First-principles data

Within r2SCAN+rVV10, the silver copper sulfide AgCuS6 (C2/m) is found to have an energy cost of exfoliation per unit area (ΔE_exf) of 21.9 meV Å⁻², an exfoliation energy per atom of 65 meV atom⁻¹, a monolayer DOS at E_F of 0.40 per eV per atom, a work function of the layer of 5.19 eV and a monolayer thickness t (top to bottom atomic plane) of 5.46 Å.
Within r²SCAN, a neutral Te vacancy in Ag2TeS3 (Cc) (Te-rich) (remark: ends as S on Te's site beside a vacancy of S) is found to have a variation of the total magnetic moment of 0.0 μ_B.
A (001)-oriented surface of K2PO3F (Pnma) (outermost layer K, subsurface 2 O) was studied in r²SCAN, where its surface energy per unit area equals 0.4 J/m^2.
A (001)-oriented surface of double perovskite Sr2NiUO6 (outermost layer 2 O, subsurface NiU, from the bulk band edges) was studied in HSE06, where its IP equals 5.0 eV.
Within r2SCAN+rVV10 with HSE06 band edges, the point defect As_{Ge} in Ge2SiS4 (P21/c) (Wyck. 4e, frac. coords 0.03 0.17 0.28, defect's lowest-energy growth limit) (remark: further charges may be stable) is found to have a formation energy ΔE_f with the Fermi level at the center of the bandgap of 1.11 eV.
A (0001)-oriented surface of tungsten cobalt phosphide WCoP2 (P63/mmc) (outermost layer P, subsurface W) was studied in r²SCAN, where its work function φ equals 5.8 eV.
Within r2SCAN+rVV10, a (10-10)-oriented surface of barium calcium antimonide BaCa2Sb2 (P-3m1) (outermost layer a half layer of Ba, subsurface CaSb) is found to have a surface energy per unit area of 0.8 J/m^2.
P on S's site in CuSCN (P63mc) was studied in r2SCAN with HSE06 band edges, where its no-phonon line energy for electron trapping by the defect in charge state 0 equals 2.01 eV, its Franck-Condon shift d_FC for capture of an electron by a center of charge 0 equals 0.12 eV, its luminescence band maximum for radiative capture of an electron by the defect with charge 0 equals 1.89 eV and its emission FWHM at 300 K for electron capture in charge state 0 equals 0.18 eV.
Within r2SCAN+rVV10, the (001) surface of La4SnBi2 (I-42d) (ending in half a plane of Bi over 2 La) is found to have an outward relaxation of surface Bi atoms relative to the slab center of -0.14 Å.
Within r²SCAN, a (10-10)-oriented surface of YNiAl intermetallic (P-62m) (outermost layer Y, subsurface Ni) is found to have an outward relaxation of surface Y atoms relative to the slab center of -0.17 Å.
Co2PdTe6 (P-31m) was studied in r2SCAN+rVV10, where its layer strain upon isolation from the bulk equals -4.9 %, its interlayer d-spacing of the bulk equals 5.34 Å and its shortest distance between atoms in adjacent layers equals 3.37 Å.
A (011)-oriented surface of K2ReOCl5 (Pnma) (outermost layer KCl, subsurface Cl and O, from the bulk band edges) was studied in HSE06, where its IP equals 5.9 eV.
In experiments on SiC (phase not stated), the mean surface energy is 2.8 J/m² (ceramic). Within r²SCAN, the (10-10) surface of 2H-SiC (P63mc) (ending in SiC over SiC) is found to have a surface energy per unit area of 2.6 J/m^2.
Within r²SCAN, a neutral Y vacancy in Y5ScN6 (C2/m) (site 2a at 0 0 0, Y-rich) is found to have an unrelaxed E_form of 10.56 eV.
The point defect N_{O} in BaWO4-II (site multiplicity 4, Wyckoff letter e, coordinates 0.22 0.73 0.55) was studied in r2SCAN with HSE06 band edges, where its transition level ε(+3/+2) measured from the VBM equals 0.81 eV, its transition level ε(+3/+2) measured down from the CBM equals 4.33 eV, its transition level ε(+2/+1) measured from the VBM equals 1.76 eV, its transition level ε(+2/+1) measured down from the CBM equals 3.38 eV, its transition level ε(+1/0) measured from the VBM equals 2.10 eV and its transition level ε(+1/0) measured down from the CBM equals 3.03 eV.
S vacancy in HgBeS2 (I-42d) (in the growth that favours it most) was studied in r2SCAN with HSE06 band edges (remark: further charges may be stable), where its formation energy ΔE_f with the Fermi level at the center of the bandgap equals 1.32 eV.